DFT results

crystal; space group; system; method; density of states within about 0.2 eV of the Fermi level [states/eV per atom]; mean in-plane stress, positive in tension [GPa]
GeNi3Pd3Si2; No. 174; -3% biaxial strain in the (0001) plane; revTPSS; 0.270; -5.076